Simulation summary

With HSE06, with the vacuum from r2SCAN+rVV10, we obtain for the (001) surface of Ba3Ga2O5Br2 in I4/mmm an ionization energy (HSE06) of 7.62 eV and a HSE06 electron affinity of the most stable surface of 4.94 eV.
With HSE06, with the vacuum from r2SCAN+rVV10, we obtain for the (110) surface of Zn4Te3Se in P-43m an ionization energy (HSE06) of 5.74 eV and an electron affinity χ calculated with HSE06 of 3.66 eV.
Calculations on the (10-11) surface of Li2OsO5 in R32 with HSE06, with the vacuum from r2SCAN+rVV10 yield an ionization energy (HSE06) of 7.69 eV and a HSE06 electron affinity of the most stable surface of 4.45 eV.
With HSE06, with the vacuum from r2SCAN+rVV10, we obtain for the TaS₂I₂(001) surface in P1̄, No. 2 an ionization energy (HSE06) of 5.54 eV and a HSE06 electron affinity of the most stable surface of 3.41 eV.
With HSE06, with the vacuum from r2SCAN, we obtain for the α-niobium oxyphosphate(001) surface an ionization energy (HSE06) of 10.17 eV and an electron affinity χ calculated with HSE06 of 5.20 eV.
Calculations on the TaS₂Br₂(001) surface in P1̄, No. 2 with HSE06, with the vacuum from r2SCAN+rVV10 yield an ionization energy (HSE06) of 5.69 eV and a HSE06 electron affinity of the most stable surface of 3.34 eV.
With HSE06, with the vacuum from r2SCAN+rVV10, we obtain for the (210) surface of HgCl2 in Pnma an ionization energy (HSE06) of 8.57 eV and a HSE06 electron affinity of the most stable surface of 4.31 eV.
With HSE06, with the vacuum from r2SCAN+rVV10, we obtain for the lithium iodate(0001) surface in R3̄, No. 148 an ionization energy (HSE06) of 5.43 eV and a HSE06 electron affinity of the most stable surface of 0.77 eV.
Calculations on the molybdenum dibromide dioxide(100) surface in Cc, No. 9 with HSE06, with the vacuum from r2SCAN+rVV10 yield an ionization energy (HSE06) of 7.64 eV and a HSE06 electron affinity of the most stable surface of 5.45 eV.
Calculations on the GaBeAsI(0001) surface in P3̄m1, No. 164 with HSE06, with the vacuum from r2SCAN+rVV10 yield an ionization energy (HSE06) of 3.33 eV and a HSE06 electron affinity of the most stable surface of 2.13 eV.
With HSE06, with the vacuum from r2SCAN+rVV10, we obtain for the sodium hexafluoroplumbate(0001) surface in R3̄, No. 148 an ionization energy (HSE06) of 11.01 eV and an electron affinity χ calculated with HSE06 of 5.65 eV.
With HSE06, with the vacuum from r2SCAN+rVV10, we obtain for the (001) surface of SnGeO2 in P21 an ionization energy (HSE06) of 5.48 eV and an electron affinity χ calculated with HSE06 of 3.05 eV.
Calculations on a (101̄4) slab of geikielite (magnesium titanate) (against: Si) with HSE06, with the vacuum from r2SCAN+rVV10 yield an ionization energy (HSE06) of 8.42 eV and an electron affinity χ calculated with HSE06 of 3.10 eV.
Calculations on the AlCuSiTe₄(110) surface in I4̄, No. 82 with HSE06, with the vacuum from r2SCAN+rVV10 yield an ionization energy (HSE06) of 5.80 eV and a HSE06 electron affinity of the most stable surface of 4.20 eV.
With HSE06, with the vacuum from r2SCAN+rVV10, we obtain for the PdLi₂Cl₆(001) surface in P1̄, No. 2 an ionization energy (HSE06) of 8.72 eV and an electron affinity χ calculated with HSE06 of 6.24 eV.
With HSE06, with the vacuum from r2SCAN+rVV10, we obtain for the ZrAg₂Br₆(0001) surface in R3̄, No. 148 an ionization energy (HSE06) of 7.24 eV and an electron affinity χ calculated with HSE06 of 4.30 eV.